Calculated properties

tetragonal Ba12TiO20 [P4/nmm]
functional: r2SCAN
volumetric mass density: 5.76 g/cm³
E_hull (compound itself excluded from the hull): 17 meV atom⁻¹
atomisation energy per atom: 5.09 eV per atom

defect chalcopyrite Ga2CoS4
functional: r2SCAN
volumetric mass density: 3.75 g/cm³
E_hull (compound itself excluded from the hull): -17 meV atom⁻¹
atomisation energy per atom: 3.92 eV per atom

tetragonal AuTi2 [I4/mmm]
functional: r2SCAN
volumetric mass density: 9.54 g/cm³
E_hull (compound itself excluded from the hull): 50 meV atom⁻¹
atomisation energy per atom: 4.63 eV per atom
density of states at the Fermi energy: 0.36 per eV per atom

MoSi2-type Al2Os
functional: r²SCAN+rVV10
volumetric mass density: 9.85 g/cm³
E_hull (compound itself excluded from the hull): -90 meV atom⁻¹
atomisation energy per atom: 5.97 eV per atom

orthorhombic KSCN
functional: r²SCAN+rVV10
volumetric mass density: 2.00 g/cm³
E_hull (compound itself excluded from the hull): 30 meV atom⁻¹
atomisation energy per atom: 4.67 eV per atom
experiment: density 1.886 g/cm³ (printed as relative density)

Ta4Co8Ga3Al [Pm-3m]
functional: r2SCAN
volumetric mass density: 11.49 g/cm³
E_hull (compound itself excluded from the hull): 0 meV atom⁻¹
atomisation energy per atom: 5.51 eV per atom
density of states at the Fermi energy: 0.18 per eV per atom

cubic BeRuZrSi [F-43m]
functional: PBEsol
volumetric mass density: 6.93 g/cm³
E_hull (compound itself excluded from the hull): 384 meV atom⁻¹

orthorhombic Cu3Zr3GeSi2 [Fmmm]
functional: r2SCAN
volumetric mass density: 6.91 g/cm³
E_hull (compound itself excluded from the hull): 4 meV atom⁻¹
atomisation energy per atom: 5.35 eV per atom
density of states at the Fermi energy: 0.30 per eV per atom

β-Al2Te3
functional: r²SCAN+rVV10
volumetric mass density: 4.35 g/cm³
E_hull (compound itself excluded from the hull): -19 meV atom⁻¹
atomisation energy per atom: 3.51 eV per atom
experiment: Al2Te3 (defect wurtzite): density 4.5 g/cm³; Al2Te3 (phase not stated): cohesive energy 3.36 eV per atom (heats of formation)

monoclinic TlCsTe [P2_1/m]
functional: r2SCAN
volumetric mass density: 5.74 g/cm³
E_hull (compound itself excluded from the hull): 19 meV atom⁻¹
atomisation energy per atom: 2.52 eV per atom

cubic LiNa2SbTe3 [P2_13]
functional: r²SCAN+rVV10
volumetric mass density: 4.44 g/cm³
E_hull (compound itself excluded from the hull): 63 meV atom⁻¹
atomisation energy per atom: 2.77 eV per atom

YSc4SbAs4 [I4/m]
functional: PBEsol
volumetric mass density: 5.30 g/cm³
E_hull (compound itself excluded from the hull): 63 meV atom⁻¹
density of states at the Fermi energy: 0.15 per eV per atom

orthorhombic IrNi3La4 [Imm2]
functional: r2SCAN
volumetric mass density: 8.25 g/cm³
E_hull (compound itself excluded from the hull): 20 meV atom⁻¹
atomisation energy per atom: 5.01 eV per atom
density of states at the Fermi energy: 0.72 per eV per atom

omeiite (OsAs2)
functional: r²SCAN+rVV10
volumetric mass density: 11.13 g/cm³
E_hull (compound itself excluded from the hull): -188 meV atom⁻¹
atomisation energy per atom: 5.20 eV per atom
experiment: density 11.21 g/cm³ (omeiite)

La6Ge6V5S22 [P-1]
functional: r²SCAN+rVV10
volumetric mass density: 4.53 g/cm³
E_hull (compound itself excluded from the hull): 73 meV atom⁻¹
atomisation energy per atom: 5.08 eV per atom
density of states at the Fermi energy: 0.13 per eV per atom

Heusler SnMnRh2 [Fm-3m]
functional: r2SCAN
volumetric mass density: 10.31 g/cm³
E_hull (compound itself excluded from the hull): -82 meV atom⁻¹
atomisation energy per atom: 4.94 eV per atom
density of states at the Fermi energy: 0.29 per eV per atom

TaPt5Si [P4/mmm]
functional: r2SCAN
volumetric mass density: 18.10 g/cm³
atomisation energy per atom: 6.57 eV per atom
density of states at the Fermi energy: 0.61 per eV per atom

hexagonal ZrMgS2 [P6_3/mmc]
functional: r2SCAN
volumetric mass density: 4.21 g/cm³
E_hull (compound itself excluded from the hull): 75 meV atom⁻¹
atomisation energy per atom: 5.02 eV per atom

rhombohedral Pd2SbTe6 [R-3]
functional: r²SCAN+rVV10
volumetric mass density: 7.69 g/cm³
E_hull (compound itself excluded from the hull): 27 meV atom⁻¹
atomisation energy per atom: 3.21 eV per atom
density of states at the Fermi energy: 0.51 per eV per atom

orthorhombic SrSeO3 [Pnma]
functional: r²SCAN+rVV10
volumetric mass density: 4.76 g/cm³
E_hull (compound itself excluded from the hull): -134 meV atom⁻¹
atomisation energy per atom: 4.75 eV per atom

hexagonal BiCsTe2 [P6_3/mmc]
functional: r²SCAN+rVV10
volumetric mass density: 6.15 g/cm³
E_hull (compound itself excluded from the hull): -26 meV atom⁻¹
atomisation energy per atom: 2.83 eV per atom

monoclinic Th2Tl2O5 [C2/m]
functional: r2SCAN
volumetric mass density: 8.47 g/cm³
E_hull (compound itself excluded from the hull): 250 meV atom⁻¹
atomisation energy per atom: 6.13 eV per atom

monoclinic HfSi3S8 [P2_1]
functional: r²SCAN+rVV10
volumetric mass density: 3.10 g/cm³
E_hull (compound itself excluded from the hull): 22 meV atom⁻¹
atomisation energy per atom: 4.81 eV per atom

monoclinic Mn3Mg10O16 [C2/m]
functional: r²SCAN+U
volumetric mass density: 3.79 g/cm³
E_hull (compound itself excluded from the hull): 17 meV atom⁻¹